HSE06 run on hexagonal La2O3 (P-3m1), F on O's site next to N on O's site, charge -1, spin 1/2, on the O site with 6 La at a mean 2.73 Å and the O site with 4 La at a mean 2.39 Å, about Cs symmetry, nucleus: La with 1 N at 2.33 Å, 5 O at 2.35 to 2.89 Å and 1 F at 2.82 Å, 3.73 Å from the atom with the most spin, mean of 2 alike (remark: hardly checked against measurements for such a metal; this charge is never the stable one; the defect's images may have set the spin's place; the orbital term is left out, and may be large; the isotropic part lacks core polarization) finished: isotropic ¹³⁹La hyperfine coupling a = -13.3 MHz, axial ¹³⁹La hyperfine coupling b (A∥ = a + 2b) = 1.88 MHz
r2SCAN run on zircon-type hafnium(IV) silicate, vanadium incorporated on the Hf sublattice, net magnetization 1 μB (q = 0), 2 μB (q = -1) finished: mass-weighted displacement ΔQ between the charge states (0/-1) = 2.46 amu^½ Å, largest displacement of an atom between the charge states (0/-1) = 0.33 Å
r²SCAN on r²SCAN+rVV10 geometries run on clean NiAl(110) surface, Cl atom (bonded to W) of intact adsorbed WCl6, coverage = 1.08/nm2 (remark: partly dissociated, with a bond stretched by over 18%; may be in another magnetic state; at best metastable, as a reacted form is lower) finished: Bader charge of Cl (ground state) = -0.49 e
ωB97M-V/C-PCM//B3LYP-D4 run on the aqueous cleavage of the Sc-N bond of ScCl2(H2O)-NHSc(OH)2(H2O) (a cluster model of ScN) by H2O2 (keeping its O-O bond), 3 further explicit waters, etchant at 1 mol/L, a path on which the metal first binds the new group (remark: this method missed its lab check; includes the metal's uptake of water; the metal may hold too few waters; forms with a further bridge, which can be much lower, were left out) finished: Gibbs energy of the reactant complex relative to the separated reactants (25 °C) = -107.0 kJ/mol, Gibbs energy of the first transition state relative to the separated reactants (Sc-O forms, 25 °C) = -104.8 kJ/mol, Gibbs energy of the first intermediate relative to the separated reactants (with the bond whole and a new group other than water on the metal, 25 °C) = -136.7 kJ/mol, Gibbs energy of the second intermediate relative to the separated reactants (with the bond whole and a new group other than water on the metal, 25 °C) = -141.4 kJ/mol, Gibbs energy of the product complex relative to the separated reactants (25 °C) = -206.9 kJ/mol
PBE0-D3(BJ)/SMD//B3LYP-D4 run on Si-Si bond cleavage in SiF₃-SiH₂PH₂ by HF₂⁻ in aqueous solution (P-doped Si cluster model), explicit solvation by 3 further H2O, 1 mol dm⁻³ etchant, by an associative mechanism (remark: this method missed its lab check; in ωB97M-V/SMD it lies below a neighboring minimum, so is no barrier from that side) finished: Gibbs energy of the fourth transition state relative to the separated reactants (2 H transfers, 25 °C) = 18.7 kJ/mol
HSE06 on r²SCAN geometries run on Ga-Zn-O in the amorphous phase (Ga:Zn at. ratio 2:1), O atom (bonded to 2 Ga and 1 Zn; to 3 Ga and 1 Zn without the defect; 2.04 Å from the defect) at an O vacancy (charge +2; the missing O was bonded to 2 Ga and 1 Zn; nearest metals Zn at 1.7 Å, Ga at 2.2 Å, Ga at 2.6 Å, Ga at 3.1 Å and Zn at 3.1 Å) (remark: such values missed their lab check; a learned potential made the glass; includes a lasting rearrangement of the glass; the sign means little, as η is near 1) finished: quadrupole coupling C_Q of ¹⁷O = -3.97 MHz
r²SCAN with a full core hole run on Ga-Zn-O in the amorphous phase (Ga:Zn at. ratio 1:5), O atom (neighbours Ga at 1.83 Å (which has 4 O), Zn at 1.96 Å (4 O), Zn at 1.99 Å (4 O), Zn at 2.44 Å (5 O)), quenched, defect-free, sample ID 7, 1 eV broadening applied, energy calibrant: measured ZnO peak (remark: such values missed their lab check; a learned potential made the glass) finished: onset of the O K-edge absorption (where the cross-section reaches 0.25 Mb) = 532.05 eV, centroid of the O K-edge absorption (over 528 to 548 eV) = 538.61 eV, peak energy of the O K-edge absorption (1st of 2 peaks) = 534.6 eV, peak energy of the O K-edge absorption (2nd of 2 peaks) = 539.0 eV
RPBE run on an O vacancy near the interface of Al2O3 on cation-terminated In0.5Ga0.5As(001), 5.8 Å into the amorphous Al2O3 from interface 1, the upper cation-terminated (001) face of In0.5Ga0.5As against Al2O3, total charge 0, reaction: the O vacancy + H2 → 2 H on its cations (remark: one path at one site in one model; the H2 is bound to the site; not checked against measurements) finished: energy of the initial state relative to the neutral site alone and H2 in the gas = 1.26 eV, energy of the transition state relative to the neutral site alone and H2 in the gas = 1.33 eV, energy of the final state relative to the neutral site alone and H2 in the gas = -0.34 eV
r²SCAN on HSE06 geometries run on monoclinic HfO2 (P21/c), Si on Hf's site next to interstitial Cu, charge +2, spin 1/2, about C1 symmetry, nucleus: O with 1 Cu at 1.95 Å and 3 Hf at 2.13 to 2.27 Å, 1.95 Å from the atom with the most spin (remark: in a test radical the isotropic part was over 25% off the all-electron value) finished: isotropic ¹⁷O hyperfine coupling a = -39.3 MHz, axial ¹⁷O hyperfine coupling b (A∥ = a + 2b) = -16.5 MHz
PBEsol ΔSCF on r²SCAN geometries run on zinc blende ZnSe (F-43m, No. 216), Va(Zn)-Va(Zn) pair, charge -2, atom: Se with 1 Se at 2.44 Å and 2 Zn at 2.49 Å, 1.9 Å from the defect (remark: such values missed their lab check, which had only other elements; less sure, as charge may have moved towards the hole) finished: core-level Se 3d binding-energy shift (relative to the perfect crystal) = -0.23 eV
r²SCAN+rVV10 run on perovskite BaTiO₃ with 1 Ti replaced by Y and 1 O by F in a supercell of 8 formula units, lowest-energy configuration found, zero stress, space group P1, pseudocubic axes with a ≤ b ≤ c (remark: this method missed its lab check; the cell is polar, so this may be a frozen ferroelectric's response) finished: soft-mode share of the ionic permittivity along c = 0.24
ωB97M-V//r²SCAN+rVV10 run on adsorption of PH₃ on fluorinated wurtzite ZnO(0001) carrying 5.6 bridging F per square nanometre, intact molecule, surface coverage 0.92 nm^-2 (remark: not checked against measurements; the slab has an unscreened polarization field; a bond of the surface opens) finished: adsorption energy (negative if bound) = -0.81 eV
r2SCAN run on gold interstitial in amorphous HfO₂, defect charge 0, energetically preferred site of each cell, arithmetic mean over cells (remark: this method missed its lab check; a learned potential made the glass) finished: distance from Au to its nearest atom = 2.40 Å
r2SCAN run on near-interface N_O plus H in an a-Al₂O₃/a-InGaZnO₄ stack, 6.6 Å into the a-InGaZnO₄ from interface 2 (remark: one site in one model; one charge is only metastable; the glass itself may hold the carrier; includes a wider rearrangement of the stack; its depth differs with its charge; the same calculation in HSE06 missed its lab check) finished: transition level above valence band of amorphous InGaZnO4 (+2/+1) = 1.53 eV
LC-ωPBE-D3(BJ)/SMD//B3LYP-D4 run on the aqueous cleavage of the Si-N bond of SiF3-NHSiH3 (a cluster model of silicon nitride) by H3PO4, no further explicit waters, etchant at 1 mol/L, associative path (remark: this method missed its lab check) finished: Gibbs energy of the reactant complex relative to the separated reactants (25 °C) = 21.2 kJ/mol, Gibbs energy of the first intermediate relative to the separated reactants (adduct, 25 °C) = 14.7 kJ/mol, Gibbs energy of the second transition state relative to the separated reactants (H transfer, 25 °C) = 22.7 kJ/mol, Gibbs energy of the second intermediate relative to the separated reactants (adduct, 25 °C) = -17.3 kJ/mol, Gibbs energy of the third transition state relative to the separated reactants (Si-N breaks and H transfer, 25 °C) = 24.2 kJ/mol, Gibbs energy of the product complex relative to the separated reactants (25 °C) = -25.3 kJ/mol
a mean-field microkinetic model on r²SCAN+rVV10//rev-vdW-DF2 (worse than guessing on published processes) run on three-step thermal ALD of Rh on the Rh(100) surface with sequential [RhCl(PF₃)₂]2, O₃ and H₂ exposures, doses: 10 Pa for 2 s then 100 Pa for 10 s then 100 Pa for 10 s, with 5 s purges (remark: this model missed its lab check; saturation is unsure, as dense layers rebuild the surface) finished: lowest temperature of the ALD window (scanned from 50 to 400 °C) = 50 °C, highest temperature of the ALD window (scanned from 50 to 400 °C) = 400 °C
r²SCAN+rVV10 run on α-cristobalite SiO₂(101) at a hydroxyl coverage of 4.9 nm⁻² (one OH per silanol Si), reaction O-SiH2(SiH3)* + H2O → O-SiH2(OH)* + SiH4 (co-reactant's ligand exchange; following O-H* + Si3H8 → O-SiH2(SiH3)* + SiH4; the grafted Si is bonded to one O of the surface), in-plane supercell area of 1.63 nm² (remark: charges from the smooth valence density) finished: Bader charge of the reacting O atom at the transition state = -1.49 e, Bader charge of the reacting H atom at the transition state = 0.66 e
PBEsol on HSE06 geometries run on monoclinic gallia, Oᵢ-Zr(Ga) pair, charge 0, spin 1/2, on the Ga site with 6 O at a mean 2.00 Å, about C1 symmetry, nucleus: O with 3 Ga at 1.84 to 1.94 Å, 2.19 Å from the atom with the most spin (remark: this charge is never the stable one) finished: isotropic ¹⁷O hyperfine coupling a = -38.5 MHz, axial ¹⁷O hyperfine coupling b (A∥ = a + 2b) = -26.6 MHz, quadrupole coupling eQVzz/h of ¹⁷O = 3.96 MHz, net spin on the atom (in its Voronoi cell) = 0.159 electrons
r²SCAN+rVV10//rev-vdW-DF2 run on the reaction Ir(CH2CHCH2)(CO)3* → Ir(CH2CHCH)(CO)3* + H* on Ir(111) precovered with 3.1 CH2CHCH2 per nm², 1.61 nm² cell (remark: the same calculation in rev-vdW-DF2 missed its lab check on clean surfaces' barriers; a bond is so stretched that an adsorbate may be little more than its pieces; a ligand is bound by another atom than usual; the barrier may be far too high, as the path may not begin at the reactant's lowest pose) finished: activation barrier from the adsorbed reactant = 0.73 eV
r²SCAN+rVV10 run on monoclinic (P21/c) ZrO2 with Al on 12.5% of the cation sites and compensating vacancies on 3.12% of the O sites, clamped to the polar phase's (001) plane at +2% biaxial strain, in its own lowest orientation, one quasi-random Zr28Al4O62 cell (remark: not checked against measurements) finished: mean static permittivity (at fixed strain) = 19.1, static permittivity normal to the film (at fixed strain, with its long axis in the film's plane and its twofold axis in the film's plane) = 20.5, mean optical permittivity = 4.64, lowest principal static permittivity (at fixed strain) = 16.7, middle principal static permittivity (at fixed strain) = 19.7, highest principal static permittivity (at fixed strain) = 20.9
r²SCAN+rVV10 run on a free-standing (100) film of 6 cation layers cut from antipolar orthorhombic (Pbca) Hf0.5Zr0.5O2, indexed on a 10.0 × 5.2 × 5.1 Å cell, Hf and Zr in alternate planes, with 3 H2O taken up on each face per 27 Å² cell (remark: not checked against measurements) finished: change from the bulk in the spacing between cation layers 1 and 2 (counted from the surface, mean of both faces) = -0.5 %, change from the bulk in the spacing between cation layers 2 and 3 (counted from the surface, mean of both faces) = -0.1 %, change from the bulk in the spacing between cation layers 3 and 4 (counted from the surface, mean of both faces) = 0.0 %
binary-encounter-Bethe (BEB) theory on G0W0 levels//ωB97X-D3(BJ) run on gaseous GaMe2, name: dimethylgallium (remark: this method missed its lab check) finished: peak total electron-impact ionization cross section = 10.3 Å²
PBEsol run on ZrO₂(-111) (monoclinic, hydroxylated, 4.5 bridging OH/nm²), band of the O-H stretch of OH bonded to Hf and two Zr (one mode per cell) at the reacting site before the step O-HfCl3* + H2O → O-HfCl2(OH)* + HCl (earlier: HfCl4 binds at O-H and loses Cl as HCl), in-plane cell area of 1.3 nm² (remark: such values missed their lab check in r2SCAN+rVV10) finished: harmonic wavenumber = 3617 cm-1
rev-vdW-DF2 run on H-saturated Si(100)-2×1 (two H per dimer, one on each Si), band of the rock of CH3 bonded to O (mixed with the O-C stretch of CH3 bonded to O; 2 modes per cell) at the reacting site after the step Si-H* + Hf(MeCp)2Me(OMe) → Si-Hf(MeCp)2(OMe)* + CH4, in-plane cell area of 1.2 nm² (remark: not checked against measurements; the product may have lower forms) finished: infrared intensity (per cell, field normal to the surface) = 6.7 km/mol